Compound, System, Theory, Remark, "Permanent energy change of the relaxed substrate and any sputtered or scattered species at rest, referenced to the unbombarded substrate and free projectile [eV]"
H-terminated Si(111) with 5.2 H per nm² replaced by Cl, "one impact of a neutral 25 eV Ar atom, incident at 0° to the surface normal, trajectory 1.16 Å from Cl (height 2.0 Å above the top) and 1.16 Å from Si (depth 0.1 Å below the top), 0 K slab", PBEsol on r2SCAN geometries, "not checked against measurements; one trajectory, not a mean", 4.33